First-principles data

ScTiCu4In2 [I4mm] by DFT-PBEsol -> formation energy from the elements -0.1 eV per atom
MgAu5 [P-62m] by OFR2 -> formation energy from the elements -0.3 eV per atom
CrFe5In2 [I4/mmm] by DFT (r2SCAN) (remark: doubtful) -> formation energy from the elements 0.2 eV per atom
Hg2Mg5S7 [I-4m2] by hybrid DFT (HSE06) -> formation energy from the elements -1.2 eV per atom